DFT results

At the DD-PBE0 on HSE06 geometries level, a N–Ag defect pair (NO–AgZn) in zincite (ZnO) (charge -1, spin 1/2, about C3v symmetry, nucleus: Zn with 1 N at 1.92 Å and 3 O at 1.99 to 2.02 Å, 1.92 Å from the atom with the most spin, mean of 3 alike) (remark: the isotropic part lacks core polarization) shows an isotropic ⁶⁷Zn hyperfine coupling a of -19.4 MHz and an axial ⁶⁷Zn hyperfine coupling b (A∥ = a + 2b) of -1.88 MHz.
At the DD-PBE0 on HSE06 geometries level, a Zn–Zn defect pair (ZnAl–ZnAl) in wurtzite AlN (No. 186) (charge -1, spin 1/2, about Cs symmetry, nucleus: Zn with 4 N at 1.97 to 2.10 Å, part of the defect, 2.1 Å from the atom with the most spin) (remark: the isotropic part lacks core polarization) shows an isotropic ⁶⁷Zn hyperfine coupling a of -38.8 MHz and an axial ⁶⁷Zn hyperfine coupling b (A∥ = a + 2b) of 7.58 MHz.
At the PBEsol on HSE06 geometries level, a Re-for-Ga substitution (ReGa) in monoclinic ZnGaInO4 (No. 10) (Ga and Zn ordered in rows, charge +2, spin 1, about Cs symmetry, nucleus: Zn with 4 O at 1.93 to 2.07 Å, 3.29 Å from the atom with the most spin, mean of 2 alike) (remark: the isotropic part lacks core polarization) shows an isotropic ⁶⁷Zn hyperfine coupling a of 8.77 MHz and an axial ⁶⁷Zn hyperfine coupling b (A∥ = a + 2b) of 0.27 MHz.
According to PBEsol on HSE06 geometries, a Zn–Mn defect pair (ZnGa–MnGa) in alpha-GaN (charge 0, spin 3/2, about Cs symmetry, nucleus: Zn with 4 N at 2.00 to 2.13 Å, part of the defect, 3.2 Å from the atom with the most spin) (remark: the isotropic part lacks core polarization) has an isotropic ⁶⁷Zn hyperfine coupling a of 2.71 MHz and an axial ⁶⁷Zn hyperfine coupling b (A∥ = a + 2b) of -0.08 MHz.